Computed values

N diffusion along the Σ5 (001) twist grain boundary in fcc Rh; r²SCAN (remark: this method missed its lab check); E(substitutional N) − E(most stable N state there): 0.60 eV; interstitial N energy relative to the most stable N site there: 0.00 eV
boundary diffusion of N along the commensurate (coincidence) Rh(111)/3C-SiC(111) interface, Si termination, commensurate 4:3 interface supercell, rotated 30°, SiC strained 0.7%/0.7%; RPBE (remark: the same calculation in r2SCAN missed its lab check; an idealized interface); E(substitutional N) − E(most stable N state there): 1.06 eV; interstitial N energy relative to the most stable N site there: 0.00 eV
N diffusion along the coincidence interface of Rh(111) with Ta-terminated WC-type TaN(0001), commensurate 16:13 interface supercell, rotated 13.9°, TaN strained 1.5%/1.5%; r²SCAN (remark: this method missed its lab check; an idealized interface); E(substitutional N) − E(most stable N state there): 1.19 eV; interstitial N energy relative to the most stable N site there: 0.00 eV
N diffusion along the coherent interface of Rh(111) with Ru(0001), 1:1 lattice match, 0° rotation, strains of -0.6% and -0.6% in Ru; RPBE (remark: the same calculation in r2SCAN missed its lab check; an idealized interface); E(substitutional N) − E(most stable N state there): 1.09 eV; interstitial N energy relative to the most stable N site there: 0.00 eV